Computed values

Q: What does HSE06 give for AgSe2Br6 in P-1?
A: The computed band gap is 0.7 eV.

Q: What does r2SCAN give for Ni₂Ge₃S₃ in #148?
A: The computed band gap is 0.0 eV.

Task: estimate the HSE06 result for ordered KSn₀.₅Ge₀.₅Cl₃ in #146.
Answer: computed band gap 3.1 eV

Q: What does HSE06 give for K2Mn3S4 in P2/c?
A: The computed band gap is 3.4 eV.

Task: estimate the r2SCAN+U result for LaV(PO₄)₂ in #12.
Answer: computed band gap 1.6 eV

Task: estimate the HSE06 result for Ca6N3IBr2 in P-3m1.
Answer: computed band gap 3.4 eV

Q: What does HSE06 give for stannite Cu2ZnSiTe4 in I-42m?
A: The computed band gap is 1.0 eV.
In the lab, it shows a band gap of 1.47 eV (stannite, 300 K, direct).

Task: estimate the r2SCAN result for TiFe2Co in F-43m.
Answer: computed band gap 0.0 eV

Q: What does HSE06 give for LaMo₂SbO₉ in #15?
A: The computed band gap is 4.3 eV.

Q: What does HSE06 give for Na₃Cr(BO₃)(PO₄) in #11?
A: The computed band gap is 5.2 eV.

Q: What does HSE06 give for YPd₆Sb in #123?
A: The computed band gap is 0.0 eV.

Task: estimate the r2SCAN+rVV10 result for SrRhBi₂ in #63.
Answer: computed band gap 0.0 eV

Task: estimate the r2SCAN result for Na4ScPu3S8 in R-3m.
Answer: computed band gap 0.7 eV

Task: estimate the HSE06 result for FeF₂ in #12.
Answer: computed band gap 3.5 eV

Task: estimate the r2SCAN result for Mg₂NbIr₅B₂ in #127.
Answer: computed band gap 0.0 eV

Q: What does HSE06 give for NaNpTiO₅ in #15?
A: The computed band gap is 2.8 eV.